Computed values

According to PBEsol on r²SCAN+rVV10 geometries, SrTiO3 (perovskite, 8 f.u. cell, 4 Ba in place of Sr) (one quasi-random cell, (111) film clamped to the lattice of SrRuO3, space group Cc, pseudocubic axes a ≤ b ≤ c) (remark: this method missed its lab check; for one orientation of the dopants) has an optical dielectric constant along the a axis of 6.23, a b-axis optical permittivity of 6.23 and an electronic (ion-clamped) permittivity along c of 6.23. According to PBEsol on r²SCAN+rVV10 geometries, W-doped rutile TiO2 (2 W on Ti sites and 1 Ti vacancy per 16 formula units) (lowest arrangement found, stress-free, space group Fmmm, the ideal rutile cell's axes a ≤ b) (remark: this method missed its lab check) has an optical dielectric constant along the a axis of 7.10, a b-axis optical permittivity of 7.10 and an electronic (ion-clamped) permittivity along c of 7.93. According to PBEsol on r²SCAN+rVV10 geometries, the 8-formula-unit BaTiO3 perovskite supercell with 2 La substituted for Ba and 2 Ga for Ti (Cm structure, one quasi-random supercell, no external stress, pseudo-cubic axes a, b, c from shortest to longest) (remark: this method missed its lab check) has an optical dielectric constant along the a axis of 6.01, a b-axis optical permittivity of 5.90 and an electronic (ion-clamped) permittivity along c of 5.90. According to DFT (PBEsol), the 8-formula-unit BaTiO3 perovskite supercell with 1 In substituted for Ti and 1 F for O (minimum-energy configuration among those sampled, fully optimized, P1 symmetry, a ≤ b ≤ c in pseudocubic notation) (remark: the same calculation in PBEsol on the r2SCAN+rVV10 structure missed its lab check) has an optical dielectric constant along the a axis of 5.63, a b-axis optical permittivity of 5.49 and an electronic (ion-clamped) permittivity along c of 5.35. At the DFT (PBEsol) level, anatase TiO2 with 1 V for Ti and 1 N for O in 16 formula units (lowest arrangement found, stress-free, space group Pm, the ideal anatase cell's axes a ≤ b) (remark: the same calculation in PBEsol on the r2SCAN+rVV10 structure missed its lab check) shows an optical dielectric constant along the a axis of 7.02, a b-axis optical permittivity of 6.92 and an electronic (ion-clamped) permittivity along c of 6.45.